- Na3PN2O6 (Imm2), (010) surface plane, film thickness 15.7 Å: r2SCAN calculated band gap 2.7 eV
- Ga-I, (010) surface plane, film thickness 3.9 Å: PBE+D3(BJ) (remark: doubtful) density of states within about 0.2 eV of the Fermi level 0.366 states/eV per atom